Compound	System	Functional	Remark	Initial-state Zn 1s core-level binding energy shift relative to the Zn average in the defect-free film [eV]	Initial-state Zn 1s core-level binding energy shift relative to the same atom in the defect-free structure [eV]
amorphous 5:1:3 indium-gallium-zinc oxide	Zn atom (bonded to 4 O; 3.89 Å from the defect) at an O vacancy holding one H (charge -1; as H on metal; the missing O was bonded to 3 In and 1 Zn; nearest metals In at 1.6 Å, In at 2.0 Å, Zn at 2.1 Å, In at 2.7 Å and In at 3.4 Å)	r2SCAN	not checked against measurements; a learned potential made the glass; it may ionize in a larger cell; metals trap two of the electrons, and in HSE06 such forms are almost never as stable as charge +1; without the cell's charged background, about 0.2 eV higher per unit of positive charge; with the core hole its sign may differ	0.09	-0.12
a-InZnO (In:Zn = 2:1)	Zn atom (bonded to 4 O; 2.43 Å from the defect) at interstitial H (charge +1; as a hydroxyl; nearest metals Zn at 2.4 Å, In at 2.6 Å, In at 2.7 Å, In at 2.7 Å and Zn at 3.0 Å)	r2SCAN	not checked against measurements; a learned potential made the glass; includes a lasting rearrangement of the glass; without the cell's charged background, about 0.2 eV higher per unit of positive charge; with the core hole its sign may differ	-0.19	0.07